First-principles data

* monoclinic HfO2 (P21/c), Sn–Ta defect pair (Sn_Hf–Ta_Hf): HSE (remark: some electrons of Sn_Hf–Ta_Hf(-2) may be the host's own) binding energy for Sn_Hf^{2-} + Ta_Hf^{0} → (Sn_Hf–Ta_Hf)^{2-} (energy cost of separating the pair) 0.17 eV
* Pt3Ni5 (Cmmm), (110) surface, top layer 2 Ni, then NiPt and, on the other side, top layer NiPt, then NiPt and NiPt: r²SCAN surface energy γ̄ (mean of top and bottom surfaces) 2.18 J m⁻², mean surface stress (fxx + fyy)/2 (tension positive) 1.4 N/m
* C14H10AgN5O3S2 (P2/c), (001) surface, top layer O, then AgNO and, on the other side, top layer H, then N: r2SCAN+rVV10 surface energy γ̄ (mean of top and bottom surfaces) 0.42 J m⁻², ESS − EV (filled surface states) 0.34 eV, mean surface stress (fxx + fyy)/2 (tension positive) 0.1 N/m
* AlAs (F-43m), Ca migration by the interstitial mechanism, zinc-blende, charge +2: HSE three-dimensional migration energy 1.51 eV
* GaAs, diffusion of the Se_As-V_As complex, q=-2: r²SCAN (remark: this method missed its lab check) three-dimensional diffusion barrier 3.15 eV
* Fe2K4O5 (P21/c), (010) surface, top layer O, then O and KFe: r2SCAN+U outward shift δz of outer O atoms with respect to mid-slab 0.13 Å
* Zn4TeSe2S (I-42m), neutral Te vacancy (V_Te), tellurium chemical potential at its upper limit: r²SCAN unrelaxed defect formation energy 4.32 eV, change in total magnetization 0.0 μB
* ZnSe, vacancy–H defect pair (V_Zn–H_i): HSE metastable (1-/0) charge transition level above the VBM 0.27 eV, metastable (1-/0) charge transition level below the CBM 2.15 eV